HSE06 gives a Si dangling bond (backed by three N) with added S near the interface of SiO2 on Si3N4 (6.8 Å into the amorphous Si3N4 from interface 1) (remark: one site in one model; a metastable level; a lower structure may be missing; the passivant also bonds to other atoms; this method missed its lab check) a transition level above valence band of amorphous Si3N4 (-2/-3) of 2.63 eV.